Computed values

With PBE0-D3(BJ)//ωB97X-D3(BJ), we obtain for the gas-phase ion-pair formation e⁻ + MeCH=NH → CH3CNH⁺ + H⁻ + e⁻ (parent molecule: ethanimine) (remark: not checked against measurements) a thermochemical threshold energy at 0 K of 9.63 eV.
Calculations on the BBr3⁺ + CO + 2e⁻ channel in electron ionization of gas-phase BBr3(CO) with CCSD(T)//ωB97X-D3(BJ) (remark: not checked against measurements) yield a thermochemical threshold energy at 0 K of 10.45 eV.
Calculations on the gas-phase dissociative ionization e⁻ + GaMe2(NSi2H6) → GaMe2⁺ + NSi2H6 + 2 e⁻ with ωB97M-V//ωB97X-D3(BJ) (remark: not checked against measurements) yield a thermochemical threshold energy at 0 K of 10.17 eV.
With PBE0-D3(BJ)//ωB97X-D3(BJ), we obtain for the gas-phase dissociative electron attachment e⁻ + Mo(NtBu)2Cl → Mo(NtBu)Cl⁻ + NtBu (remark: not checked against measurements) a thermochemical threshold energy at 0 K of 3.27 eV.